Calculations on a missing nitrogen atom with 2 added hydrogen atoms near the Si(001)/Si₃N₄ interface (0.3 Å into the amorphous Si3N4 from interface 1) with HSE (remark: one site in one model; one charge is only metastable; the glass itself may hold the carrier; the passivant doesn't stay bonded at the defect; this method missed its lab check) yield a +3/+1 trap level above the silicon valence band edge of -0.58 eV.
Calculations on sphalerite-structure AlN:(Be,Sn) with 12.5 at.% Be and 12.5 at.% Sn relative to all cations (stress-free, one quasi-random Al36Be6Sn6N48 cell) with GGA-PBEsol (remark: not checked against measurements) yield an a-axis length of 4.400 Å.
With harmonic transition-state theory on rev-vdW-DF2, we obtain for the surface reaction Al(CH₃)₂ClF(ads) + RuF₄(ads) → Ru(CH₃)F₄(ads) + Al(CH₃)ClF(ads) on Al/Ru-terminated RuAl(110) (remark: this method missed its lab check on barriers; an adsorbate has partly split; only an estimate, as no saddle converged; further bonds break past the saddle) a log10 of the forward rate coefficient in s⁻¹ per surface site at 200 °C, for unit coverages of the reactants of 1.9, a log10 of the forward rate coefficient in s⁻¹ per surface site at 300 °C, for unit coverages of the reactants of 4.0 and a log10 of the forward rate coefficient in s⁻¹ per surface site at 400 °C, for unit coverages of the reactants of 5.4.
With GGA-PBEsol, we obtain for the band of the rock of CH3 bonded to Si (the 3rd highest in wavenumber of 3 such; one mode per cell) at the reacting site before the step O-SiMe3* + MgCp2 → O-Mg(C5H5)* + Si(C5H5)Me3 (earlier: SiMe3(NMe2) binds at O-H and loses NMe2 as HNMe2) on Q³ α-cristobalite SiO₂(101) surface (4.9 SiOH nm⁻²) (1.6 nm² cell) (remark: such values missed their lab check in r2SCAN+rVV10; less sure, as it couples to atoms that were held) an ω_harm of 640 1/cm.
With ωB97X-D3(BJ), we obtain for the transition state of the gas-phase protolysis Sc(Me-amd)Cp2 + N2H4 → Sc(NH2NH)Cp2 + HMe-amd (singlet path; HMe-amd: N,N'-dimethylacetamidine, Me-amd: N,N'-dimethylacetamidinate) a magnitude of the imaginary wavenumber of 1073 1/cm and a Hirshfeld charge of the first reactant fragment of 0.04 e.
Calculations on Pd replacing Si at a full screw dislocation in Si [Fd3̄m] (Burgers vector 1/2⟨110⟩, line along ⟨110⟩, core structure: glide set, reconstructed with a double period, one defect per 15.4 Å of line) with HSE06 on r²SCAN geometries (remark: not checked against measurements) yield an equilibrium charge state q at the dislocation core for E_F = E_VBM + E_g/2 of 0.00 e, a lowest-formation-energy charge state in the bulk crystal, E_F at midgap of 0.00 e, an ε(+2/+1) − E_VBM in the bulk of 0.07 eV, an ε(+1/0) − E_VBM in the bulk of 0.36 eV and an ε(0/-1) − E_VBM in the bulk of 0.87 eV.
Calculations on gaseous BCl(NMe3) (name: chloro(trimethylamine)boron) with binary-encounter-Bethe (BEB) theory on G0W0 levels//ωB97X-D3(BJ) (remark: not checked against measurements) yield a total ionization cross section at an incident electron energy of 8 eV of 0.425 Å², a total ionization cross section at an incident electron energy of 10 eV of 1.13 Å², a total ionization cross section at an incident electron energy of 12 eV of 1.85 Å², a total ionization cross section at an incident electron energy of 15 eV of 3.50 Å², a total ionization cross section at an incident electron energy of 20 eV of 7.19 Å² and a total ionization cross section at an incident electron energy of 30 eV of 12.6 Å².
Calculations on o-Hf₀.₅Zr₀.₅O₂ (Pca2₁, polar) ((101) film at +3% biaxial strain, one quasi-random Hf16Zr16O64 cell, uniform polarization reversal with oxygen crossing the cation planes, through Pbcm) with DFT-LDA (remark: not checked against measurements) yield an activation barrier for ferroelectric switching of 195.2 meV per formula unit and a spontaneous polarisation along c, taken as half the switched charge of 72.1 μC cm⁻².
With r²SCAN+rVV10 with PBEsol's Born charges and ε∞, we obtain for NaCl-type CaO with 4 Mg substituted for Ca per 16 formula units (one quasi-random cell, stress-free, space group Cm, pseudocubic axes a ≤ b ≤ c, single domain at 0 K and fixed strain) (remark: not checked against measurements) a large-signal permittivity along c over ±1 MV/cm of 20.8, a field-induced polarisation along c at 1 MV/cm, stiffer sense of 1.49 μC cm⁻², a W_st at 1 MV/cm (along c, stiffer sense) of 0.73 J/cm³, a polarization change ΔP from 0 to 1 MV/cm along the softer of the ±c directions of 2.01 μC cm⁻² and a W_st at 1 MV/cm (field along the softer of ±c) of 1.12 J/cm³.
Calculations on hydrogen interstitial defect in a-In-W-O, In/W = 5/1 (mean over sites) with HISS + transition-state theory with r²SCAN prefactors (remark: a learned potential made the glass; not checked against measurements; in r2SCAN it would probably ionise first at some sites) yield a log10 of the jump rate in Hz at 100 °C, lowest-barrier H hop between metal neighbours, charge state -1 of 3.5, a log10 of the jump rate in Hz at 250 °C, lowest-barrier H hop between metal neighbours, charge state -1 of 6.2 and a log10 of the jump rate in Hz at 400 °C, lowest-barrier H hop between metal neighbours, charge state -1 of 7.6.
Calculations on the etch step (*Ge)3Ge(OCH3) + HCl(g) → (*Ge)2GeCl(OCH3) + *GeH (HCl breaking the Ge-Ge back bond) on Ge(111) with one H on each top Ge atom (1.25 nm² cell) with HSE06-D3(BJ)//r²SCAN+rVV10 (remark: not checked against measurements) yield an initial-state adsorption energy E_ads (negative values indicate binding) of -0.47 eV and an energy of reaction, separated reactants to product of 0.24 eV.
With r²SCAN-D4/SMD//B3LYP-D4 with no outer waters, we obtain for the aqueous conversion of [SiO(C6H5O)(OH)2]⁻ (tetrahedral, singlet, ligand bound by 1 phenolic O) to [Si(C6H5O)(OH)4]⁻ (trigonal bipyramidal, singlet, ligand bound by 1 phenolic O) (balanced by liquid water; ligand, in any protonation state: phenolate) (remark: not checked against measurements) a ΔG⦵ at 25 °C of -2.2 kJ/mol.
With BEEF-vdW on rev-vdW-DF2 geometries, we obtain for an ordered monolayer of the sulfonic acid C10H5F17O3S (R-SO3H → RSO3* + ½ H2, R = 1H,1H,2H,2H-perfluorodecyl) on clean Pt(111) single-crystal surface (3.75 molecules per nm², 1 per cell) (remark: not checked against measurements; includes a rearrangement of the surface) a reaction energy per molecule relative to the uncoated surface and gas-phase molecules (negative = favorable) of -0.80 eV.
With r²SCAN on r²SCAN+rVV10 geometries, we obtain for a C atom (bonded to 3 H and Hf) of intact adsorbed Hf(MeCp)2Me(OMe) on O(2×2)/Ru(0001) surface with hcp-site O at 1/4 ML coverage (coverage 0.57 per nm²) (remark: at best metastable, as a reacted form is lower) a net Bader charge of the carbon atom in the ground state of -0.35 e, a final-state Bader charge of C, including the core-hole charge of -1.22 e and a Bader electrons gained by the adsorbate upon core-hole creation (overestimates the charge transfer) of 0.45.
With harmonic transition-state theory on rev-vdW-DF2, we obtain for breakdown of CHCHCCCHCHC already adsorbed on iridium (100) into CCHCHCC* and C₂H₂* (remark: this method missed its lab check on barriers) a log10 k_f(200 °C) in s⁻¹ of -0.7, a log10 k_f(300 °C) in s⁻¹ of 1.7, a log10 k_f(400 °C) in s⁻¹ of 3.4 and a base-10 logarithm of the per-site reverse rate constant in s⁻¹ at 300 °C and unit coverages of 0.5.
Calculations on a C atom (in C2H6N; bonded to 3 H and N; C-N 1.43 Å) of reacted ZrCp(NMe2)3 (split into C9H17N2Zr (on Al and N) and C2H6N (on Al)) on bare AlN(101̄0) surface (coverage 0.59 per nm²) with PBEsol ΔSCF on r²SCAN+rVV10 geometries (remark: not checked against measurements; other products may be lower) yield a C 1s core-level shift relative to C bonded to 3 H and N in gas-phase ZrCp(NMe2)3 of -0.27 eV.